Calculated properties

We ran MS-B86bl on Mg11CrSi12O36 [#44] and found that its theoretical occupied-unoccupied gap is 1.196 eV. We ran GW (G0W0 from HSE06) on a Nb atom occupying a Ge lattice site in chalcopyrite magnesium germanium diphosphide (1 in 8) and found that its theoretical occupied-unoccupied gap is 0.969 eV. We ran DD-r2SCANH on a Se atom occupying a Cl lattice site in ZrCl2I2 [#13] (1 in 12) and found that its theoretical occupied-unoccupied gap is 2.291 eV, its net μ_spin per cell is 1 Bohr magnetons and its maximum local spin moment is 0.409 Bohr magnetons. We ran GFN1-xTB (tight binding) on a neutral Ge vacancy defect (site 6 of 6) in Ge5Si2 [#44] (28-atom cell) and found that its theoretical occupied-unoccupied gap is 0.000 eV.